First-principles data

With BEEF-vdW, we obtain for monoclinic Al8Rh5Ir (P2/m) an enthalpy of formation of -0.9 eV per atom.
Calculations on P substituting for Se (site 2 of 3) in La3MnGaSe7 (P63) (1 in 28) with r2SCAN+rVV10 (remark: not the ground state; doubtful: it includes the strain energy of another functional's geometry) yield an energy of substitution of 2.4 eV.
With r2SCAN, we obtain for orthorhombic SnGeSi (010) (Imma) (8.4 Å film with H-terminated surfaces) an ionization potential of 4.1 eV.
Calculations on a gallium substitutional on germanium (GaGe) (site 3 of 4) in triclinic SnGe2Si4 (P1) (1 out of 8) with PBEsol yield a D(E) averaged from about 0.4 eV below to about 0.4 eV above E_F of 0.093 states/eV per atom.
With LDA, we obtain for tetragonal GaPt2Fe (100) (I4/mmm) (7.8 Å thick film) a net spin moment of 0.8 Bohr magnetons per atom.
Calculations on 1T-VSe2 (P-3m1) with rVV10 yield a D(E) averaged from about 0.4 eV below to about 0.4 eV above E_F of 0.713 states/eV per atom, a spin polarization ratio near the Fermi energy of 27.55 % and a largest atomic spin magnetic moment of 0.836 μB.
Calculations on a 2D sheet of rhombohedral SnPbSe2 (R3m) (2-layer) with rVV10 yield a cleaving energy of 1.2 J m⁻².
With PET-MAD-S 1.6 (machine-learned potential), we obtain for a lead substitutional on palladium (PbPd) in CsCl-type CuPd (1 out of 16) an energy of substitution of 0.6 eV.
Calculations on a 2D sheet of monoclinic VMoWSe6 (Cm) (1L) with r2SCAN yield a largest atomic spin magnetic moment of 0.959 μB.
Calculations on a titanium substitutional on bismuth (TiBi) in hexagonal Bi2Ge3O9 (P63/m) (1 out of 4) with r2SCAN+D3(BJ) yield a lattice parameter a of 6.879 Å, a length of lattice vector c of 9.867 Å, an average nearest-neighbor distance at the 3-coordinate dopant site of 1.897 Å and a ΔV/V (per-atom volumes) of -2.117 %.
With HISS+SOC, we obtain for cubic Cu2PdPt (110) (Fm-3m) (8.4 Å thick film) (remark: doubtful) a D(E) averaged from about 0.2 eV below to about 0.2 eV above E_F of 0.413 states/eV per atom.
Calculations on Zr2Ni2Ag (P4/mbm) with r2SCAN yield a D(E) averaged from about 0.2 eV below to about 0.2 eV above E_F of 0.729 states/eV per atom.
Calculations on the (010) surface of Ga3NP2 (Imm2) (10.9 Å film) with mBEEF yield an ionization potential of 5.7 eV.
Calculations on a gallium substitutional on platinum (GaPt) in tetragonal Cu3Pt2 (P42/m) (1 out of 12) with PBEsol yield a D(E) averaged from about 0.4 eV below to about 0.4 eV above E_F of 0.518 states/eV per atom.
Calculations on a sodium substitutional on magnesium (NaMg) (site 1 of 2) in tetragonal In2Mg3Ge3N8 (P-4) (1 out of 6) with HSE06 yield a lattice parameter a of 4.754 Å, a length of lattice vector c of 9.067 Å, an average nearest-neighbor distance at the 4-coordinate dopant site of 2.294 Å and a ΔV/V (per-atom volumes) of 1.507 %.
With r2SCAN+rVV10, we obtain for tetragonal AuPd5Mg4 (110) (P4/mmm) (9.1 Å thick film) a computed E_g of 0.0 eV.
With r2SCAN, we obtain for an aluminum substitutional on manganese (AlMn) in orthorhombic HMnNiO3 (Cmc21) (1 out of 4) an energy of substitution of -2.7 eV.
Calculations on a neutral antimony-on-indium antisite (SbIn) (site 2 of 3) in triclinic Al2In5Sb7 (P1) (cell size N_atoms = 42) with PBE0 yield a computed occupied-unoccupied gap of 1.042 eV.
With r2SCAN+SOC, we obtain for hexagonal Al3RhNb2 (P63/mmc) a D(E) averaged from about 0.4 eV below to about 0.4 eV above E_F of 0.555 states/eV per atom.
Calculations on triclinic ordered LaTe0.5Se0.25S1.25 (P1) with PET-OMAD-S (machine-learned potential) yield a modulus of rigidity (Hill average) of 18.15 GPa, an E_VRH of 48.41 GPa, an ω_max(Γ) of the simulation cell of 275.0 cm⁻¹, an energy relative to the composition-weighted average of La4Se3S5 and La4Te3S5 in their P1 forms of 12.06 meV atom⁻¹, a polycrystalline Poisson's ratio ν (Hill average) of 0.334 and a speed of sound (longitudinal, polycrystalline) of 3.568 km/s.
Calculations on cubic Rh3Ti (Pm-3m) with r2SCAN yield a D(E) averaged from about 0.4 eV below to about 0.4 eV above E_F of 0.852 states/eV per atom.
Calculations on tetragonal Zn2RuSc2 (101) (I4/mmm) (6.3 Å thick film) with HSE12s yield a D(E) averaged from about 0.2 eV below to about 0.2 eV above E_F of 0.608 states/eV per atom.
With r2SCAN, we obtain for monoclinic MoTa3As3P (010) (Cm) (6.7 Å thick film) a workfunction of 4.8 eV.
Calculations on a strontium substitutional on barium (SrBa) (next to 2 Ag and 10 Ga) in orthorhombic Ga3AgBa2 (Fmmm) (1 out of 8) with OFR2 yield a D(E) averaged from about 0.4 eV below to about 0.4 eV above E_F of 0.673 states/eV per atom.
With LDA, we obtain for a gallium substitutional on silicon (GaSi) in orthorhombic zinc metasilicate (Ibam) (1 out of 8) (remark: doubtful: it includes the strain energy of another functional's geometry) an energy of substitution of 5.7 eV.
With r2SCAN+rVV10, we obtain for a neutral H interstitial in r-BN (R3m) (64-atom cell) a total spin moment per cell of 1 μB and a largest atomic spin magnetic moment of 0.049 μB.
With r2SCAN+rVV10, we obtain for a neutral cobalt-on-germanium antisite (CoGe) in orthorhombic Co4Zr3Ge2Si2 (Immm) (cell size N_atoms = 33) a D(E) averaged from about 0.4 eV below to about 0.4 eV above E_F of 0.712 states/eV per atom.
With HSE06, we obtain for cubic FeLaBa2O6 (Fm-3m) (remark: not the ground state) a net spin moment of 0.3 Bohr magnetons per atom.
Calculations on a neutral native gallium interstitial (Ga(i)) in triclinic Ga2La8Si (P-1) (33-atom supercell, referenced to the pure elements) with r2SCAN+SOC (remark: doubtful: it includes the strain energy of another functional's geometry) yield an E_form of -0.8 eV.
With PBEsol, we obtain for the (110) surface of RhZn (Pm-3m) (14.7 Å film) a specific surface energy of 2.0 J m⁻².
Calculations on trigonal AlCo4W (10-10) (P-3m1) (8.0 Å thick film) with EAM (force field) yield a specific surface energy of 2.1 J m⁻².
With r2SCAN+D3(BJ)-ATM, we obtain for the (100) surface of LiCaBi (Pnma) (7.7 Å film) a specific surface energy of 1.0 J m⁻².